Calculated properties

DFT-r2SCAN gives BaIrZn2 [Cmcm] a formation enthalpy of -0.33 eV atom⁻¹.